First-principles data

| Formula | Symmetry | Case | Method | Result |
|---|---|---|---|---|
| CaTi2O4 | No. 63 | P_{Ti} defect, dopant: P, 25% | GGA-PBEsol | density of states within about 0.4 eV of the Fermi energy 0.282 states/eV per atom |
| Co3Cu3S8 | No. 166 | Cu_{Co}^0 defect, vs. pure elements, 28 atoms/cell | PET-OMat-S (machine-learned potential) | formation energy E_f 1.43 eV |
| MgNi2Al | No. 123 | - | MACE-MPA-0 (machine-learned potential) | lowest zone-center optical phonon frequency (negative if imaginary) 142.8 1/cm |
| Zr5Al3 | I4/mcm | (101) surface, 12.0 Å film | GGA-PBEsol | density of states within about 0.2 eV of the Fermi energy 1.236 states/eV per atom |
| Si4CSnGe2 | No. 8 | - | GGA-PBEsol | E_f 0.33 eV per atom |
| TaIr | No. 51 | Ca_{Ta} defect (site 1 of 2), 1/12 substitution | r²SCAN | a-axis length 13.82 Å; unit-cell parameter b 2.892 Å; unit-cell parameter c 4.836 Å; average nearest-neighbor distance at the 12-coordinate dopant site 2.880 Å; per-atom volume change ΔV/V0 1.557 % |
| NiSi | No. 59 | (100)-oriented surface, 7.4 Å thick | GGA-PBEsol | E_surf 1.83 J/m^2 |
| Cd3Hg3SeTe5 | No. 156 | Hg_{i}^0 defect, periodic cell with 36 atoms | HSE06 | calculated largest energy gap near the Fermi level 0.452 eV; calculated electronic gap between occupied and empty levels 0.452 eV |
| BiSbSSeTe | No. 12 | - | r²SCAN+D3(BJ) | excess enthalpy over a mechanical mixture of C2/m Sb2SSeTe and C2/m Bi2SSeTe -6.710 meV/atom |
| Sr2Pt4PdGa3 | No. 115 | V_{Pt}^0 defect (site 3 of 3), periodic cell with 30 atoms | r²SCAN+SOC | density of states within about 0.4 eV of the Fermi energy 0.406 states/eV per atom |
| Cu8In3Sn | No. 8 | N_{i}^0 defect, periodic cell with 36 atoms | r²SCAN | largest atomic shift in the host crystal 0.392 Å |
| Hf3AuN | No. 166 | - | r²SCAN+SOC | density of states within about 0.4 eV of the Fermi energy 0.541 states/eV per atom |
| CaTiO3 | Imma | neutral O vacancy (3-fold site), 40-atom cell, from the pure elements | r²SCAN+D3(BJ)-ATM | formation energy E_f 5.95 eV |
| Hf2ZrSn2Se10 | No. 2 | Br_{Se} defect (next to 1 Hf and 2 Sn), 1/20 substitution | r²SCAN+D3(BJ) | a-axis length 3.781 Å; unit-cell parameter b 7.336 Å; unit-cell parameter c 14.71 Å; average nearest-neighbor distance at the 3-coordinate dopant site 2.896 Å; per-atom volume change ΔV/V0 0.787 % |
| SnSb3Te6 | Cm | sheet, 2 layers | LDA | calculated bandgap energy 0.00 eV |
| SrCaCo4Ga3B | No. 5 | - | AM05 | calculated bandgap energy 0.00 eV |